According to r²SCAN+rVV10 on rescaled rev-vdW-DF2 geometries, W in place of one Ni atom 1.4 Å below the Al-terminated NiAl(100) surface (remark: the same calculation in rev-vdW-DF2 missed its lab check on pure metals) has an E_seg (vs. equivalent site 4.3 Å deep, negative when this site is preferred) of -0.89 eV.
At the rev-vdW-DF2//r²SCAN+rVV10 level, the ligand transfer F* + Al(CH3)3 → CH3* + AlF(CH3)2, which hands CH3 to a top Hf atom (originally bonded to 5 F and 3 O; already with 2 CH3 in place of as many F) on fluorinated monoclinic HfO2(-111), with 18.3 F per nm² (1.31 nm² cell) (remark: not checked against measurements; the starting surface has a lower form; the surface is metastable, as it has a lower form) shows an E_ads of the reactant prior to reaction (more negative = stronger binding) of -0.66 eV.
According to r²SCAN+rVV10 on r²SCAN geometries, cleavage fracture on a (111) plane decorated with Ru_Cu substitutional defects in copper in No. 225 (18.09 Ru atoms/nm² (1 per primitive in-plane cell), charge-neutral supercell, cleaved between atomic layers 2.06 Å apart) (remark: not checked against measurements) has a rigid ΔW_sep per Ru atom (doped minus pure crystal) of 0.21 eV, an ideal cleavage strength (rigid separation, estimated at the opening where the r2SCAN stress peaks) of 29.6 GPa and an estimated change in peak cohesive stress (σ_max − σ_max,pure)/σ_max,pure at the r2SCAN peak-traction opening of 23.0 %.
According to DD-PBE0 on HSE06 geometries, the Al-F pair (Al_{Sn}–F_{O}) in tetragonal rutile stannic oxide (charge +1, spin 1/2, about Cs symmetry, nucleus: Sn with 6 O at 2.02 to 2.24 Å, 2.24 Å from the atom with the most spin) has a spin density integrated over the atom's Voronoi cell of -0.005 electrons.
According to optB88-vdW//rev-vdW-DF2, adsorbed SiH3CH3 splitting into adsorbed CH3 and adsorbed SiH3 on the Si-terminated (10-12) facet of TaSi2, precovered with 7.9 CH3O nm⁻² (A = 1.53 nm²) (remark: the same calculation in rev-vdW-DF2 missed its lab check on clean surfaces' barriers; the layer has a lower arrangement that the search missed; the barrier may be too high, as the path starts above the reactants' lowest state; the surface itself rearranges; counts from the reactant's rearranged layer; the top may be too high, as its layer is in a higher form than the reactant's; the search may have missed a lower arrangement of the layer; may include a further rebuilding of the surface; the clean surface's value is doubtful; it binds differently on the clean surface) has a transition-state destabilisation relative to the clean surface, both energies referenced to the gas (positive = less stable) of 2.88 eV.
At the rev-vdW-DF2 level, atomic fluorine adsorbed on the Si–Ti-terminated (0001) surface of Ti5Si3 (2.1 fluorine atoms per square nanometre, energetically most favourable site) (remark: not fully relaxed) shows a maximum atomic displacement d_max in the host of 0.14 Å and an elastic strain energy stored in the host lattice of 0.17 eV.
According to HSE06-D3(BJ)//r²SCAN+rVV10, the etch step (*C)2(*CH)CH + NF2(g) → (*C)2(*CH)C• + NHF2(g) (NF2• taking H) on diamond(100)-(2×1), with one H on each dimer atom (1.01 nm² cell) (remark: its k-points omit Γ, so the gap may be too wide) has an E_LUMO of the reacted slab (E_vac = 0, any gas product removed) of -1.46 eV.
At the r²SCAN+rVV10//rev-vdW-DF2 level, the dissociation step *Al(CH3)3 → *Al(CH3)2 + *CH3 on Cl/Rh(211) with 5.6 Cl atoms per nm² already on the surface (A = 1.07 nm²) (remark: the same calculation in rev-vdW-DF2 missed its lab check on clean surfaces' barriers; the saddle has no imaginary mode on a rigid slab; the layer rearranges into a higher form than its reference, and a lower one may exist; the slab's lower magnetic state isn't used) shows an ETS relative to the gas-phase reactant of -2.24 eV.
According to r²SCAN ΔSCF, an O atom (neighbours Ga at 1.89 Å (which has 5 O), Ga at 1.90 Å (4 O), Ga at 1.99 Å (5 O), Ga at 2.10 Å (4 O); 3.97 Å from the defect) at an O vacancy holding one H (charge -1; as H on metal; the missing O was bonded to 3 Ga; nearest metals Ga at 1.6 Å, Ga at 1.9 Å, Ga at 2.1 Å, Ga at 3.2 Å and Ga at 3.4 Å) in amorphous Ga2O3 (remark: not checked against measurements; a learned potential made the glass; metals trap two of the electrons; without the cell's charged background, about 0.2 eV higher per unit of positive charge) has an O 1s BE shift vs. mean O BE of the defect-free film of 0.66 eV.
At the r²SCAN+rVV10 level, a wurtzite-phase AlN(0001) layer between two platinum (111) contacts held at the same potential (8 cation planes thick, fcc Pt strained to fit the film, single domain, with 1/3 O added for each outermost cation at its top interface, polarized toward the top interface, planes counted from the interface that the polarization points away from) (remark: not checked against measurements; an electrode reconstructed; an interface reacted) shows an out-of-plane component of the cation–anion relative polar displacement for cation layer 1 of 0.49 Å, an out-of-plane component of the cation–anion relative polar displacement for cation layer 2 of 0.57 Å, an out-of-plane component of the cation–anion relative polar displacement for cation layer 3 of 0.57 Å, an out-of-plane component of the cation–anion relative polar displacement for cation layer 4 of 0.57 Å, an out-of-plane component of the cation–anion relative polar displacement for cation layer 5 of 0.57 Å and an out-of-plane component of the cation–anion relative polar displacement for cation layer 6 of 0.57 Å.
At the LAK on r²SCAN geometries level, an O atom (bonded to 4 In at 2.13 to 2.53 Å) in amorphous In-Zn-O with In:Zn = 1:2 (defect-free quenched configuration #3) (remark: such values missed their lab check; a learned potential made the glass) shows a ¹⁷O NMR quadrupolar coupling parameter C_Q of 2.15 MHz.
At the r²SCAN ΔSCF on r²SCAN+rVV10 geometries level, an O atom (in CH3O; bonded to C, and to 2 Y of the surface) of reacted MeOH (split into CH3O (on Y) and H (on O)) on clean Y2O3(111) (bixbyite, space group Ia-3) (adsorbed at an areal density of 0.52/nm²) (remark: not checked against measurements; other products may be lower) shows an O 1s core-level shift relative to O bonded to H and C in gas-phase methanol of -3.49 eV, an initial-state part of the O 1s shift (relative to O bonded to H and C in gaseous MeOH) of -0.87 eV and a final-state (screening) part of the O 1s shift (relative to O bonded to H and C in gaseous MeOH) of -2.62 eV.
At the optB88-vdW//rev-vdW-DF2 level, the reaction AlH(CH3)2* → AlH(CH3)* + CH3* on Al/Ir-terminated IrAl(110) precovered with 2.9 PF3 per nm² (1.02 nm² cell) (remark: the same calculation in rev-vdW-DF2 missed its lab check on clean surfaces' barriers; the layer rearranges into a higher form than its reference, and a lower one may exist; the clean surface was searched harder than the layer) shows a transition-state destabilisation relative to the clean surface, both energies referenced to the gas (positive = less stable) of 0.19 eV.
According to HSE06 on r²SCAN geometries, a single interstitial Rh atom in a-Al3O3N (charge state q = -1, electron chemical potential at midgap, average over the cells' most stable sites) (remark: not checked against measurements; a learned potential made the glass) has an E_sol (ref. free Rh atom) of -0.90 eV.
At the B3LYP-D4/C-PCM level, IM2 along the aqueous-phase pathway for Si–N bond breaking by the H2PO4⁻ anion in the Si(OH)2F-NHSiH3 cluster model of silicon nitride (3 further explicit waters, etchant at 1 mol/L, associative path; at this point: adduct) shows a length of the Si–N bond to the leaving group of 2.012 Å.
According to rev-vdW-DF2//r²SCAN+rVV10, the removal of one surface atom as H2S(g) on monolayer MoS2, after adsorbing 5.7 H per nm² (1.40 nm² cell) (remark: not checked against measurements; a rebuilt layer, which a real surface needn't reach; an upper bound; its electronic state is in doubt) has a ΔE_rem (minimum over sites found, any ligands supplied by the surface) of 0.38 eV.
According to rev-vdW-DF2, the transition state for inward diffusion of N at RuAl(110) with mixed Al/Ru termination (weakest-bound atom of a 5.3 atoms/nm² N adlayer (4 per supercell), between its preferred adsorption site and its preferred subsurface site in the top 2.15 Å, others still adsorbed) has a maximum host-atom displacement induced by all N atoms in the cell of 0.38 Å and a host-lattice strain energy per cell due to all N atoms of 1.54 eV.
At the r²SCAN + Landauer transport level, the F impurity in the coherent twin boundary (Σ3 [1-10](111) symmetric tilt) of FCC Al (on Al sites, solute coverage 2.89 atoms/nm²) (remark: this method missed its lab check on pure metals' clean boundaries; the solute hardly binds there; the solute's site lies off the boundary plane; may not be converged) shows an added area-specific resistance vs. the undoped boundary of 0.194 fΩ m², a specific resistance (resistance × area) of 0.330 fΩ m², an average probability of electron reflection of 31.6 % and a Landauer conductance divided by cross-sectional area of 0.9578 ×10¹⁵ S/m².
At the rev-vdW-DF2 level, Hf(HCl)CpNCl2 adsorbed on Hf/N-terminated HfN(100) (remark: an adsorbate's ring lies on the surface, and has nearly left its metal; some starts fell apart, so it may be short-lived) shows a Hf–C bond length in the adsorbate of 2.53 Å, a Hf–H bond length in the adsorbate of 2.12 Å, a C–H bond length in the adsorbate of 1.15 Å, a longest Hf-Cl bond length in the adsorbate of 2.88 Å, a Cl–H bond length in the adsorbate of 1.32 Å and a Hf–N bond length in the adsorbate of 1.89 Å.
At the rev-vdW-DF2 level, SiF3CH3* → CH3* + SiF3* on the Si-terminated HfSi(210) surface (b < c < a) (remark: not checked against measurements) shows a surface reaction energy ΔE, each adsorbate in its own cell of 0.15 eV.
At the ωB97X-D3(BJ) level, the product complex of the gas-phase silylation Cu(iPr-amd) + Si2Cl6 → Cu(SiCl3) + SiCl3N(C(CH3)(NCH(CH3)2))(CH(CH3)2) (singlet; iPr-amd: N,N'-diisopropylacetamidinate) shows a Cu–N distance (bond broken in the reaction) of 3.02 Å, a MBO of the Cu–N bond that breaks in the reaction of 0.00, a length of the Si-Si bond cleaved in the reaction of 4.48 Å, a Mayer bond order of the Si-Si bond cleaved in the reaction of 0.00, a distance between the Cu and Si atoms that become bonded in the reaction of 2.24 Å and a Mayer bond order for the copper–silicon bond established in the course of the reaction of 0.99.
At the HSE06 hybrid DFT level, Mn on Dy's site in Dy2O3 in Ia-3 (on the 8a site with 6 O neighbours at a mean 2.28 Å) (remark: this charge state isn't settled) shows a nearest-neighbour distance dNN of Mn (neighbour: O), charge 0 of 2.01 Å, a Mn displacement from the ideal lattice site, charge state 0 of 0.00 Å, a nearest-neighbour distance dNN of Mn (neighbour: O), charge -1 of 2.27 Å and a Mn displacement from the ideal lattice site, charge state -1 of 0.00 Å.
According to r²SCAN+rVV10, the band of the bend of GeH bonded to three Si (2 modes per cell) at the reacting site after the step Cl* + H* → HCl(g) (with one atom from each of two neighbouring top atoms that aren't dimerised (SiH-Cl and GeH-H); each site atom also has an outer H) on (2×1) Si(001) with H termination everywhere else (simulation cell of 2.4 nm²) (remark: not checked against measurements; the product may have lower forms) has an integrated IR absorption intensity per cell, polarised along the surface normal of 0.3 km/mol.
At the HSE06 on r²SCAN geometries level, an In atom (bonded to 5 O; 2.06 Å from the defect) at an O vacancy (charge +2; the missing O was bonded to 1 In, 1 Ga and 1 Zn; nearest metals In at 2.1 Å, Ga at 2.1 Å, Zn at 2.4 Å, In at 3.2 Å and Ga at 3.3 Å) in amorphous InGaZnO_x (In/Ga/Zn molar ratio 3/1/1) (remark: such values missed their lab check, which had only other elements; a learned potential made the glass) shows a ¹¹⁵In C_Q of 145 MHz.